First-principles data

Formula & Space group & Case & Functional & Remark & ΔEf [eV] \\
\hline
AlBaZn2 & No. 166 & neutral Al_Zn, 32-atom supercell, referenced to the pure elements & DFT-PBEsol & - & 0.1 \\
TaVSi2As2 & P4mm & neutral Ta-on-As antisite (next to 4 As, 4 Ta and 1 V), 24-atom cell, from the pure elements & WC & doubtful: it includes the strain energy of another functional's geometry & 3.0 \\
CoLaNi & No. 187 & neutral Co_i, 24-atom supercell, referenced to the pure elements & MACE-MPA-0 (machine-learned potential) & - & 1.5 \\
GaN8ScY6 & No. 166 & neutral V_Y (site 3 of 3), 48-atom supercell, referenced to the pure elements & r²SCAN+D3(BJ)-ATM & - & 9.6 \\
Cs3F7Ge & No. 127 & neutral V_Cs (6-fold site), 44-atom supercell, referenced to the pure elements & r²SCAN+D3(BJ) & doubtful: it includes the strain energy of another functional's geometry & 6.6 \\
AuPd5 & No. 12 & neutral Au_Pd (site 3 of 3), Au-rich environment, 36 atoms per supercell & SG4 & doubtful: it includes the strain energy of another functional's geometry & -0.2 \\
Sr2Pt3AgAl4 & P-4m2 & neutral Sr vacancy, 30-atom cell, from the pure elements & DFT-HSE06 & doubtful: it includes the strain energy of another functional's geometry & 3.0 \\
BaO9Sr2Ti3 & No. 123 & neutral V_Sr, 30-atom supercell, referenced to the pure elements & DFT-PBEsol & doubtful: the cell's symmetry or starting geometry may have kept it from a lower structure & 9.0 \\
Zr2PdNi3Al2 & P3m1 & neutral Ni-on-Al antisite (next to 6 Ni), 32-atom cell, from the pure elements & DFT (LDA) & doubtful: it includes the strain energy of another functional's geometry & 1.6 \\
IrInO4 & P2/c & neutral In-on-Ir antisite, 24-atom cell, from the pure elements & AM05 & doubtful: it includes the strain energy of another functional's geometry & -1.5 \\
HfMoSb & No. 139 & neutral Mo_Hf, 30-atom supercell, referenced to the pure elements & DFT-HSE06 & doubtful: it includes the strain energy of another functional's geometry & 2.4 \\
AsIn7Sb6 & No. 119 & neutral Sb_i, 28-atom supercell, referenced to the pure elements & DFT-HSE06 & doubtful: it includes the strain energy of another functional's geometry & 2.8 \\